At the r2SCAN level, In substituting for Si (8-fold site) in BaPd6Si4 (P-6m2) (1 in 12) shows a substitution energy of 0.3 eV. According to PBEsol, Au substituting for Ir (AuIr) in TiFe$_2$Ir (F$\bar{4}$3m) (substitution level 1/8) has a substitution energy of 1.3 eV. According to r2SCAN, Zn substituting for Cr in Rb2NaCrCl6 (Fm-3m) (1 in 4) (remark: doubtful: it includes the strain energy of another functional's geometry) has a substitution energy of 2.9 eV. According to PET-OMAD-S (machine-learned potential), C substituting for S (CS) (3-fold site) in Al$_5$S$_8$ (F$\bar{4}$3m) (substitution level 1/32) has a substitution energy of 1.6 eV. At the r2SCAN level, Al substituting for Ge (site 2 of 2) in V12SnGe3 (Pmmm) (1 in 6) shows a substitution energy of 0.8 eV. According to r2SCAN, Ag substituting for Pt (AgPt) in PtCu$_6$ (R$\bar{3}$m) (substitution level 1/4) has a substitution energy of 1.0 eV. According to HSE06, Pt substituting for Cu in PdCu4Sb (F-43m) (1 in 16) has a substitution energy of -0.3 eV. At the PBEsol level, Nb substituting for Ta in Ti3TaRu2 (P4/mmm) (1 in 4) shows a substitution energy of 0.0 eV. According to PBEsol, Bi substituting for Hg (next to 1 Se and 3 Te) in CdHg3SeTe3 (Amm2) (1 in 12) has a substitution energy of 1.0 eV. At the PET-MAD-S 1.6 (machine-learned potential) level, Ti substituting for V (site 3 of 3) in HfV3In2C2 (P3m1) (1 in 12) shows a substitution energy of -0.8 eV. At the SevenNet-0 (machine-learned potential) level, Al substituting for Mo (AlMo) in D019 MoCo$_3$ (substitution level 1/6) shows a substitution energy of -0.2 eV. According to optB88-vdW, Bi substituting for As (next to 1 Al, 1 Ga and 2 In) in InGaAlAs3 (C2) (1 in 18) (remark: doubtful: it includes the strain energy of another functional's geometry) has a substitution energy of 1.2 eV.